DFT results

formula & system & theory & remark & smallest of the three silicon vibration frequencies in the rigid-lattice approximation [cm^-1] & wavenumber ν̃ of the second highest of three localised silicon vibrations in a static lattice [cm^-1] & frozen-host frequency of the hardest of the three vibrational modes of the silicon atom [cm^-1] \\
\hline
interstitial Si in the subsurface region of the N-terminated ε-TaN (10-11) surface & 1.2 Si atoms/nm², most stable site 2.15 to 4.3 Å deep & rev-vdW-DF2 & a host atom moved far off its site; metastable, as a structure with a displaced host atom lies over 1 eV lower & 209 & 471 & 585 \\
surface-bound Si atom on a slab of RuAl(110) with Al and Ru in the top layer & 1.3 Si atoms/nm², most stable site & rev-vdW-DF2 & - & 149 & 276 & 346 \\